Calculated properties

compound & symmetry & functional & largest sphere-integrated Sb moment magnitude [μ_B] & largest sphere-integrated Br moment magnitude [μ_B] \\
\hline
KLiSbBr$_{6}$ & P312 & HSE06 hybrid DFT & 0.16 & 0.10 \\